Simulation summary

At the rev-vdW-DF2 level, 2H-MoSSe (-1% (0001) biaxial strain) shows an out-of-plane strain normal to (0001) of 0.453 %.
At the PBEsol level, wurtzite GaN [P63mc] (-0.75% biaxial strain in the (0001) plane) shows an out-of-plane strain normal to (0001) of 0.358 %.
According to PBEsol, niccolite (NiAs) (+1% (0001) biaxial strain) has an out-of-plane strain normal to (0001) of -0.903 %.
According to r2SCAN, rhombohedral NaNCO [R3m] (-0.75% (0001) biaxial strain) has an out-of-plane strain normal to (0001) of 0.349 %.
At the PBEsol level, CdI2-type PdTe2 (-1.2% (0001) biaxial strain) shows an out-of-plane strain normal to (0001) of 1.433 %.
According to PBEsol, trigonal AlSrGeH [P3m1] (+2% (0001) biaxial strain) has an out-of-plane strain normal to (0001) of -1.512 %.
According to PBEsol, MgZnO2 [R3m] (-0.75% biaxial strain in the (0001) plane) has an out-of-plane strain normal to (0001) of 0.572 %.
According to PBEsol, Zr2N2S [P-3m1] (+1% biaxial strain in the (0001) plane) has an out-of-plane strain normal to (0001) of -0.780 %.
At the r2SCAN level, trigonal ordered Ge0.25Si0.75 [P3m1] (-1% (0001) biaxial strain) shows an out-of-plane strain normal to (0001) of 0.301 %.
At the PBEsol level, anti-CdI2-type Ta2C (-1.2% (0001) biaxial strain) shows an out-of-plane strain normal to (0001) of 0.707 %.
At the PBEsol level, trigonal ordered Sc0.5In0.5N [P3m1] (+1.2% (0001) biaxial strain) shows an out-of-plane strain normal to (0001) of -1.768 %.
At the PBEsol level, trigonal ordered Sc0.5Al0.5N [P3m1] (+1.6% (0001) biaxial strain) shows an out-of-plane strain normal to (0001) of -2.875 %.
At the PBEsol level, LiNbO2 [P63/mmc] (+1.5% biaxial strain in the (0001) plane) shows an out-of-plane strain normal to (0001) of -0.506 %.
According to PBEsol, trigonal GaSrGeH [P3m1] (+1.5% (0001) biaxial strain) has an out-of-plane strain normal to (0001) of -0.947 %.
At the PBEsol level, H-phase AlTi2C (+1% (0001) biaxial strain) shows an out-of-plane strain normal to (0001) of -0.445 %.
At the PBEsol level, wurtzite AlN [P63mc] (+0.5% biaxial strain in the (0001) plane) shows an out-of-plane strain normal to (0001) of -0.301 %.